DFT results

formula	symmetry	functional	calculated direct gap Eg,dir [eV]
ordered Sc0.5Al0.5N	R3m	HSE	4.373